HSE06 gives GaIn4Te3Se2(010) (#160) (d_slab = 6.3 Å) (remark: doubtful: it includes the strain energy of another functional's geometry) a surface energy of 0.18 J/m².